extra O atom at an interstitial site near the SiO2/Si3N4 interface, 5.5 Å into the amorphous SiO2 from interface 1, bonded to 2 Si at charge 0, bonded to 2 Si at charge -2 by HSE06 (remark: one site in one model; a metastable level; not converged with the cell's size; its depth differs with its charge; this method missed its lab check) → (-1/-2) charge transition level above the a-Si3N4 VBM 1.58 eV, E_c − E(-1/-2), amorphous Si3N4 2.86 eV, (-1/-2) charge transition level above the a-SiO2 VBM 3.97 eV, E_c − E(-1/-2), amorphous SiO2 3.50 eV
V_N near the a-Al2O3/a-Si3N4 interface, 0.2 Å into the amorphous Si3N4 from interface 2, at a site bonded to 2 Al + 2 Si by HISS (remark: one site in one model; a metastable level in HSE06; the defect moves or rebonds away from this site; includes a wider rearrangement of the stack; not converged with the cell's size; the same calculation in HSE06 missed its lab check) → (+3/+2) charge transition level above the a-Si3N4 VBM 3.50 eV
near-interface N vacancy in Si3N4/Si(111), 3.6 Å into the amorphous Si3N4 from interface 2, at a site bonded to 3 Si by HSE06 (remark: one site in one model; one charge is only metastable; the glass itself may hold the carrier; includes a wider rearrangement of the stack; its rebonding leaves an atom further out short of a bond; not converged with the cell's size; this method missed its lab check) → (+1/-1) charge transition level above the a-Si3N4 VBM 2.55 eV, E_c − E(+1/-1), amorphous Si3N4 1.90 eV